Simulation summary

| Crystal | Space group | System | Functional | Remark | Specific surface energy [J/m²] |
|---|---|---|---|---|---|
| SrAuP | I41md | (100) surface, 4.3 Å film | rev-vdW-DF2 | doubtful: it includes the strain energy of another functional's geometry | 0.97 |